Computed values

initially bare wurtzite ZnO(10-10), after replacing 4.5 O per nm² by 2 F each, reaction O(surface) + 2 HF(g) → 2 F(surface) + H2O(g), 1.34 nm² cell
functional: r²SCAN+rVV10
remark: not checked against measurements
average ΔE of reaction over the coverage range from zero to the present coverage: -1.61 eV
mean ΔE_rxn from 3.0 nm⁻² up to this coverage: -1.41 eV

clean Cu(111) surface after uptake of 4.6 N atoms/nm², reaction N(g) → N(surface), 0.66 nm² cell
functional: r²SCAN+rVV10
remark: this method missed its lab check; a rebuilt layer, which a real surface needn't reach
average ΔE of reaction over the coverage range from zero to the present coverage: -3.88 eV

surface-hydroxylated hexagonal La2O3(0001) with a rearranged, OH-bearing structure, after replacement of 5.0 × 10¹⁴ OH/cm² with Br, reaction OH(surface) + HBr(g) → Br(surface) + H2O(g), 1.20 nm² cell
functional: rev-vdW-DF2//r²SCAN+rVV10
remark: not checked against measurements; a rebuilt layer, which a real surface needn't reach
average ΔE of reaction over the coverage range from zero to the present coverage: -0.82 eV
mean ΔE_rxn from 2.5 nm⁻² up to this coverage: -0.52 eV

initially bare m-ZrO2(-111) after substitution of 1.5 O/nm² by 2 Cl per O removed, reaction O(surface) + 2 HCl(g) → 2 Cl(surface) + H2O(g), 1.33 nm² cell
functional: RPBE//r²SCAN+rVV10
remark: not checked against measurements
average ΔE of reaction over the coverage range from zero to the present coverage: -1.26 eV
mean ΔE_rxn from 0.8 nm⁻² up to this coverage: -1.15 eV

initially bare amorphous HfO2, after replacing 0.8 O per nm² by 2 Br each, reaction O(surface) + 2 HBr(g) → 2 Br(surface) + H2O(g), 1.20 nm² cell
functional: r²SCAN+rVV10
remark: not checked against measurements; one patch of a glass that a learned potential made
average ΔE of reaction over the coverage range from zero to the present coverage: -2.91 eV

initially bare β-Si3N4(10-10), after replacing 2 N by 3 O at 4.5 places per nm², reaction 2 N(surface) + 3/2 O2(g) → 3 O(surface) + N2(g), 1.32 nm² cell
functional: RPBE//r²SCAN+rVV10
remark: not checked against measurements; a rebuilt layer, which a real surface needn't reach; the slab may be too thin
average ΔE of reaction over the coverage range from zero to the present coverage: -11.36 eV

Si(110), with one H on each top Si atom, after replacing 9.6 H per nm² by Br, reaction H(surface) + HBr(g) → Br(surface) + H2(g), 1.25 nm² cell
functional: r²SCAN+rVV10
remark: this method missed its lab check on metals; a rebuilt layer, which a real surface needn't reach
average ΔE of reaction over the coverage range from zero to the present coverage: -0.64 eV
mean ΔE_rxn from 7.2 nm⁻² up to this coverage: -0.40 eV

clean Ru(0001) surface after uptake of 4.0 N atoms/nm², reaction 1/2 N2(g) → N(surface), 0.76 nm² cell
functional: rev-vdW-DF2//r²SCAN+rVV10
remark: r2SCAN+rVV10 missed its lab check
average ΔE of reaction over the coverage range from zero to the present coverage: -1.10 eV
mean ΔE_rxn from 1.3 nm⁻² up to this coverage: -1.02 eV

HBr/a-InGaZnO4 (coverage 7.7 nm⁻², clean starting surface), reaction HBr(g) → HBr(surface, split or whole), 1.16 nm² cell
functional: rev-vdW-DF2//r²SCAN+rVV10
remark: not checked against measurements; a rebuilt layer, which a real surface needn't reach; one patch of a glass that a learned potential made
average ΔE of reaction over the coverage range from zero to the present coverage: -1.69 eV
mean ΔE_rxn from 6.0 nm⁻² up to this coverage: -1.08 eV

AlN (10-10) surface, bare before adsorption, with 13.0 × 10¹⁴ H atoms/cm² adsorbed, reaction 1/2 H2(g) → H(surface), 0.93 nm² cell
functional: RPBE//r²SCAN+rVV10
remark: not checked against measurements
average ΔE of reaction over the coverage range from zero to the present coverage: -0.69 eV
mean ΔE_rxn from 8.6 nm⁻² up to this coverage: -0.59 eV

clean Ir(111) surface after uptake of 7.9 I atoms/nm², reaction HI(g) → I(surface) + 1/2 H2(g), 0.76 nm² cell
functional: rev-vdW-DF2//r²SCAN+rVV10
remark: r2SCAN+rVV10 missed its lab check
average ΔE of reaction over the coverage range from zero to the present coverage: -1.28 eV

clean Al(111) surface after uptake of 21.8 O atoms/nm², reaction 1/2 O2(g) → O(surface), 0.83 nm² cell
functional: rev-vdW-DF2//r²SCAN+rVV10
remark: r2SCAN+rVV10 missed its lab check; a rebuilt layer, which a real surface needn't reach
average ΔE of reaction over the coverage range from zero to the present coverage: -4.94 eV
mean ΔE_rxn from 14.5 nm⁻² up to this coverage: -5.11 eV

monolayer MoS2 with 11.5 H per nm² adsorbed, reaction H(g) → H(surface), 1.40 nm² cell
functional: HSE06//r²SCAN+rVV10
remark: not checked against measurements; a rebuilt layer, which a real surface needn't reach
average ΔE of reaction over the coverage range from zero to the present coverage: -1.39 eV

Si0.5Ge0.5(100)-(2×1), with one H on each dimer atom, after adsorbing 4.9 HCl per nm², reaction HCl(g) → HCl(surface, split or whole), 1.23 nm² cell
functional: RPBE//r²SCAN+rVV10
remark: r2SCAN+rVV10 missed its lab check on metals; a rebuilt layer, which a real surface needn't reach; one random arrangement of the alloy
average ΔE of reaction over the coverage range from zero to the present coverage: -0.33 eV
mean ΔE_rxn from 3.3 nm⁻² up to this coverage: -0.26 eV

siloxane-bridged α-quartz SiO2(0001) with 7.0 HCl/nm² adsorbed on the bare surface, reaction HCl(g) → HCl(surface, split or whole), 1.44 nm² cell
functional: rev-vdW-DF2//r²SCAN+rVV10
remark: not checked against measurements; a rebuilt layer, which a real surface needn't reach
average ΔE of reaction over the coverage range from zero to the present coverage: -0.60 eV
mean ΔE_rxn from 4.9 nm⁻² up to this coverage: -0.20 eV

O-precovered Mo(110) (θ_O = 0.5 ML, 2×1, threefold hollows) after F adsorption to a coverage of 21.5 nm⁻², reaction F(g) → F(surface), 1.12 nm² cell
functional: rev-vdW-DF2//r²SCAN+rVV10
remark: r2SCAN+rVV10 missed its lab check; a rebuilt layer, which a real surface needn't reach
average ΔE of reaction over the coverage range from zero to the present coverage: -4.51 eV